Computed values

HfCo5 [F-43m], neutral Hf vacancy, 24-atom cell, Co-rich
functional: r2SCAN
ΔE$_f$: 3.10 eV

MgYAlGe2 [P3m1], (11-20) surface, 8.5 Å film
functional: HSE06
remark: doubtful: it includes the strain energy of another functional's geometry
surface energy per unit area: 1.04 J m⁻²